reaction of adsorbed TiF₄ with adsorbed SiI₃ to adsorbed TiF₃ and adsorbed SiFI₃ on Si-terminated C49-TiSi₂(021) (axes a < c < b)
functional: rev-vdW-DF2
remark: this method puts whole depositions too far uphill; the surface itself rearranges; an adsorbate has partly split
reaction energy (each species adsorbed separately): 0.23 eV

amorphous gallium-zinc oxide (1:2 Ga:Zn), Zn atom (bonded to 4 O; 3.94 Å from the defect) at an O vacancy (charge 0; the missing O was bonded to 3 Ga and 1 Zn; nearest metals Ga at 1.6 Å, Ga at 1.7 Å, Ga at 2.1 Å, Zn at 2.4 Å and Ga at 3.1 Å)
functional: HSE06 on r2SCAN geometries
remark: such values missed their lab check; a learned potential made the glass
quadrupole coupling C_Q of ⁶⁷Zn: 23.5 MHz

α-cristobalite SiO2(101) with 4.9 single silanols per nm², reaction O-Ni(iPr-amd)* + H2S → O-Ni(SH)* + HiPr-amd (co-reactant's ligand exchange; following O-H* + Ni(iPr-amd)2 → O-Ni(iPr-amd)* + HiPr-amd; the grafted Ni is bonded to one O and one OH of the surface; iPr-amd = N,N'-diisopropylacetamidinato), 1.63 nm² cell
functional: transition-state theory on RPBE//r2SCAN+rVV10
remark: r2SCAN+rVV10 missed its lab check on barriers; a lower path may exist; a spin crossing wasn't calculated; the reference surface isn't in its lowest form; the reference surface relaxed to a lower form
log10 of the rate constant of crossing the barrier in s⁻¹ (from the adsorbed state, 300 °C): 4.0
log10 of the rate constant of crossing the barrier in s⁻¹ (from the adsorbed state, 400 °C): 5.3

ferroelectric orthorhombic hafnium oxide, Ti-Si pair (Ti_Hf–Si_Hf), in its lowest form at each charge
functional: HSE06 hybrid DFT
remark: the spin is unsure; the supercell may bias an open shell's anisotropy; its two charges lie on unlike sites or axes; not checked against measurements
transition level above the valence band top at a hydrostatic volume change of -1.5% (-1/-2): 5.279 eV
transition level above the valence band top at a hydrostatic volume change of +1.5% (-1/-2): 4.940 eV
transition level above the valence band top at -2% biaxial strain in the (001) plane (-1/-2): 5.297 eV
transition level above the valence band top at +2% biaxial strain in the (001) plane (-1/-2): 4.972 eV
transition level above the valence band top at -1% strain under uniaxial stress along [100] (-1/-2): 5.023 eV
transition level above the valence band top at +1% strain under uniaxial stress along [100] (-1/-2): 5.200 eV

gas-phase dissociative ionization e⁻ + LaH(OiPr)2 → LaH(OiPr)⁺ + OiPr + 2 e⁻
functional: B2GP-PLYP-D3(BJ)//ωB97X-D3(BJ)
remark: not checked against measurements
thermochemical threshold energy at 0 K: 9.96 eV

gaseous MnCp(CO)2(NCMe), name: (acetonitrile)dicarbonyl(cyclopentadienyl)manganese
functional: ωB97M-V without VV10//ωB97X-D3(BJ)
remark: not checked against measurements
mean static electronic polarizability: 21.3 Å³

aluminum on Ru sites in the RuAl(110) / Si-terminated 3C-SiC(111) coincidence interface, one antisite atom per 1.64 nm², matched at 13:20 surface cells, rotated by 16.1°, SiC strained by 0.8% and -1.3%
functional: GGA-PBEsol
remark: the same calculation in r2SCAN missed its lab check; an idealized interface, with no sites tried inside the SiC; includes a transfer of charge that parted faces wouldn't have
Rice-Wang change in the work of separation per antisite atom (negative if embrittling) (antisite atom on the SiC fracture surface): -0.48 eV

Y-doped GaAs (F-43m, 6.25% of Ga sites substituted, 1.4×10²¹ cm⁻³), periodic array of neutral dopants, at the undoped r2SCAN lattice, no spin-orbit coupling
functional: HSE06 on r2SCAN geometries
remark: not checked against measurements
mean energy of the second-lowest Y d level in the conduction band (above the valence band edge): 4.67 eV
bottom of the second-lowest Y d level in the conduction band (above the valence band edge): 4.57 eV
top of the second-lowest Y d level in the conduction band (above the valence band edge): 4.74 eV
filling of the second-lowest Y d level in the conduction band: 0.0 %
share on Y of the second-lowest Y d level in the conduction band: 44 %

cobalt disilicide (CoSi₂) in Fm-3m, cubic, Sb incorporated on the Co sublattice, rich limits set by the pure elements or spontaneous vacancies, ignoring other compounds
functional: optB86b-vdW on r2SCAN geometries
remark: not checked against measurements
solution energy (Co-rich, Sb from bulk Sb): 4.02 eV
solution energy (Si-rich, Sb from bulk Sb): 2.67 eV

gaseous PMe2(SiMe3)⁺, doublet, cation of: dimethyl(trimethylsilyl)phosphine
functional: ωB97X-D3(BJ)
zero-point energy: 5.117 eV

amorphous gallium-zinc oxide (1:5 Ga:Zn), O atom (bonded to 3 Ga; 2.89 Å from the defect) at an O vacancy holding one H (charge +1; as H on metal; the missing O was bonded to 1 Ga and 3 Zn; nearest metals Ga at 1.8 Å, Zn at 2.1 Å, Zn at 2.6 Å, Zn at 2.8 Å and Ga at 3.2 Å)
functional: LAK on r2SCAN geometries
remark: such values missed their lab check; a learned potential made the glass
quadrupole coupling C_Q of ¹⁷O: 4.89 MHz

cerium-doped Hf₀.₅Zr₀.₅O₂, antipolar orthorhombic phase (Pbca), dopant concentration 12.5% of cation sites, clamped to the polar phase's (111) plane at 0% biaxial strain, in its own lowest orientation, one quasi-random Hf14Zr14Ce4O64 cell
functional: DFT-LDA
remark: not checked against measurements
energy relative to the polar Pca21 film: -4.9 meV per formula unit

CH₃CH₂I on the hfac-covered Ru(0001) surface (1.3 hfac nm⁻²), 1.59 nm² cell, hfac: hexafluoroacetylacetonate
functional: rev-vdW-DF2
net Bader charge on the adsorbate: 0.28 e
work function change on adsorption: -0.56 eV
highest harmonic wavenumber of the adsorbate: 3059 cm-1

rupture of the Si-N bond between SiF₂ and NH in ring SiF₂NH(SiH₂NH)₃ (cluster model of silicon nitride) by HF with H₃O⁺ in water, 3 further explicit waters, etchant at 1 mol/L, its parts already together, an alternative to the lowest path found, associative path
functional: r2SCAN-D4/SMD//B3LYP-D4
remark: this method missed its lab check; ωB97M-V's Si-N barriers are far below those from measured etch rates
Gibbs energy barrier at 25 °C (largest rise from the reactants or any minimum reached first): 51.0 kJ/mol

Cl loss from Si₂Cl₆* to give SiCl₂SiCl₃* and Cl* on the Si-terminated (112) facet of tetragonal-phase MoSi₂ already carrying 4.8 Br adatoms per nm², 1.24 nm² cell
functional: harmonic transition-state theory on RPBE//rev-vdW-DF2
remark: the surface itself rearranges; the layer rearranges into a higher form than its reference, and a lower one may exist; the saddle is mainly another motion than the bond's breaking; may be too fast, as any rise to the separated fragments isn't counted; the reactant is unbound in this method, so this means little
log10 of the forward rate constant in s⁻¹ (200 °C): -23.6
log10 of the forward rate constant in s⁻¹ (300 °C): -17.4
log10 of the forward rate constant in s⁻¹ (400 °C): -13.1

HfSSe (Se/Hf/S, bottom to top) atop monolayer HfSe₂, AbC BaC stacking, sites lettered from the bottom, anions in capitals, strained to a common lattice
functional: rev-vdW-DF2
remark: not checked against measurements
electrostatic potential step (vacuum above minus below): -48.8 mV
interlayer shear mode of rigid layers: 12.2 cm-1
interlayer breathing mode of rigid layers: 28.0 cm-1

barium-doped Hf₀.₅Zr₀.₅O₂, antipolar orthorhombic phase (Pbca), 3.12% of cation sites doped, 1.56% of oxygen sites vacant as compensation, clamped to the polar phase's (111) plane at -2% biaxial strain, in its own lowest orientation, one quasi-random Zr16Hf15BaO63 cell
functional: r2SCAN+rVV10
volume per cation site: 32.99 Å³
mean in-plane stress (positive if tensile): -6.6 GPa

hydrolytic cleavage of the zirconium–oxygen bond of the ZrO₂ model compound Zr(OH)₃-OZr(OH)₃ by H₃O⁺ in aqueous acid, 1 further explicit water, etchant at 1 mol/L, hydrolysis
functional: ωB97M-V/SMD//B3LYP-D4
remark: this method missed its lab check; a structure keeps a stray imaginary mode; the metal has fewer neighbors than in many solids, so may react far more easily than its film; the metal may hold too few waters; with so few waters the barrier may be far off; ωB97M-V's barriers on metals are below measured ones; forms with a further bridge, which can be much lower, were left out
gas-phase electronic part of the Gibbs energy barrier at 25 °C: 65.4 kJ/mol
continuum solvation part of the Gibbs energy barrier at 25 °C: -6.9 kJ/mol
zero-point part of the Gibbs energy barrier at 25 °C: -5.7 kJ/mol
thermal enthalpy part of the Gibbs energy barrier at 25 °C: -2.6 kJ/mol
entropic (-TΔS) part of the Gibbs energy barrier at 25 °C: 4.5 kJ/mol

wurtzite GaN in P63mc, Pd on Ga's site, charge 0, spin 3/2, about C3v symmetry, nucleus: N with 4 Ga at 1.94 to 1.95 Å, 4.92 Å from the atom with the most spin, mean of 6 alike
functional: DD-PBE0 on HSE06 geometries
isotropic ¹⁴N hyperfine coupling a: 1.08 MHz
axial ¹⁴N hyperfine coupling b (A∥ = a + 2b): 0.33 MHz
quadrupole coupling eQVzz/h of ¹⁴N: -0.10 MHz
net spin on the atom (in its Voronoi cell): 0.017 electrons

V_O near the a-Al₂O₃/bixbyite-In₂O₃(001) interface, 4.8 Å into the bixbyite In2O3 from interface 2, at a site bonded to 4 In
functional: TASK
remark: one site in one model; not converged with the cell's size; the same calculation in HSE06 missed its lab check
transition level above valence band of bixbyite In2O3 (+2/+1): 1.92 eV
transition level above valence band of bixbyite In2O3 (+1/0): 1.98 eV

uncovered (110) face of molybdenum, band of the C-H stretch of CH3 bonded to Mo and Si (the 2nd highest in wavenumber of 3 such; one mode per cell) at the reacting site after the step SiHMe3 → SiMe3* + H*, 1.1 nm² cell
functional: rev-vdW-DF2
remark: such values missed their lab check in r2SCAN+rVV10; the product may have lower forms
harmonic wavenumber: 2549 cm-1

reaction of adsorbed ZrBr₄ with adsorbed AlH₂ to adsorbed AlH₂Br and adsorbed ZrBr₃ on Al-terminated D0₂₃-ZrAl₃(110)
functional: harmonic transition-state theory on optB88-vdW//rev-vdW-DF2
remark: the same calculation in rev-vdW-DF2 missed its lab check on barriers
log10 of the forward rate constant in s⁻¹ (200 °C, per site at unit coverages): 7.9
log10 of the forward rate constant in s⁻¹ (300 °C, per site at unit coverages): 8.6
log10 of the forward rate constant in s⁻¹ (400 °C, per site at unit coverages): 9.2
log10 of the backward rate constant in s⁻¹ (300 °C, per site at unit coverages): 10.5

Cl interstitial in 1:4:1 (In:Ga:Zn) amorphous In-Ga-Zn oxide, mean over sites
functional: HISS + transition-state theory with r2SCAN prefactors
remark: a learned potential made the glass; not checked against measurements; a lower hop is often missed; one hop doesn't show how mobile it is
log10 of the lowest-barrier hop's rate per second (charge -1, Cl moves to another place, at 100 °C): -8.7
log10 of the lowest-barrier hop's rate per second (charge -1, Cl moves to another place, at 250 °C): -2.4
log10 of the lowest-barrier hop's rate per second (charge -1, Cl moves to another place, at 400 °C): 1.1

GdScO₃ perovskite, (110) film at 0% biaxial strain, space group P-1, pseudocubic axes a ≤ b, single domain at 0 K and fixed strain
functional: r2SCAN+rVV10 with PBEsol's Born charges and ε∞
remark: not checked against measurements
permittivity between fields of ±1 MV/cm (normal to the film): 26.9
polarization induced by 1 MV/cm (normal to the film): 2.30 μC/cm²
energy density stored at 1 MV/cm (normal to the film): 1.15 J/cm³

(2×1)-reconstructed Si(100) surface with each dimer atom capped by a single H, band of the antisymmetric deformation of CH3 bonded to C (2 modes per cell) at the reacting site after the step Si-H* + Si(nPr)(OMe)3 → Si-Si(nPr)(OMe)2* + MeOH, 1.2 nm² cell
functional: GGA-PBEsol
remark: not checked against measurements; the product may have lower forms
infrared intensity (per cell, field normal to the surface): 3.3 km/mol

additional indium atom in the amorphous Hf₄₁Si₁₁N₄₈ matrix, relaxed from the largest voids, mean over sites
functional: r2SCAN meta-GGA
remark: a learned potential made the glass
Bader charge of In (at rest): -0.22 e
Bader volume of In (at rest): 24.0 Å³
magnetic moment of In (at rest): 0 μB
distance from In to its nearest atom (at rest): 2.40 Å

exchange reaction TaH₂Cl₃(g) + SiH₄(g) → TaH₃Cl₂(g) + SiH₃Cl(g)
functional: PW6B95-D3(BJ)//ωB97X-D3(BJ)
remark: not checked against measurements
activation enthalpy at 298 K (from separated reactants, singlet path): 72.7 kJ/mol

the reaction BH3* + F* → BH2* + HF* on Rh(111) precovered with 11.9 F per nm², 1.01 nm² cell
functional: r2SCAN+rVV10//rev-vdW-DF2
remark: the same calculation in rev-vdW-DF2 missed its lab check on clean surfaces' barriers; an adsorbed state may be short-lived; only an estimate, as no saddle converged; the slab's lower magnetic state isn't used
reverse activation barrier from the separately adsorbed products: 2.55 eV

freestanding rutile-type TiO₂ (P42/mnm) nanosheet with (110) faces and a thickness of 6 cation layers, 2×1 cell, bare, doped with 2 Sm for Ti and 1 O vacancy per 38 Å² cell, dopants in the outermost cation layer
functional: r2SCAN on r2SCAN+rVV10 geometries
remark: not checked against measurements; includes a lasting rearrangement of the host
solution energy (taking up bixbyite Sm2O3 and giving off rutile TiO2): 0.337 eV per Sm
change on doping in the vacuum-level step (face near the dopants minus far face): -0.39 eV

the reaction CHCHCCHO* + O* → CHCHCCO* + OH* on Ir(100)
functional: rev-vdW-DF2
remark: not checked against measurements
reaction energy (each species adsorbed separately): 0.04 eV

Al(CH₃)₃Br* → Al(CH₃)₃* + Br* on C-precovered, Al-terminated Al₃Ta(110) (8.6 C/nm²), 1.4 nm² cell
functional: optB88-vdW//rev-vdW-DF2
remark: the same calculation in rev-vdW-DF2 missed its lab check on clean surfaces' barriers; the layer has a lower arrangement that the search missed; the surface itself rearranges; counts from the reactant's rearranged layer; may include a further rebuilding of the surface; the clean surface's value is doubtful
energy of the transition state less that on the clean surface, both relative to the gas: -0.51 eV

rock salt-type AlN:Li,P (16.7% Li, 16.7% P, relative to all cations), stress-free, one quasi-random Al32Li8P8N48 cell
functional: r2SCAN+rVV10
effective coordination number of Al: 5.5
mean bond length of Al: 2.006 Å
effective coordination number of P: 4.2
mean bond length of P: 1.705 Å
effective coordination number of Li: 5.3
mean bond length of Li: 2.116 Å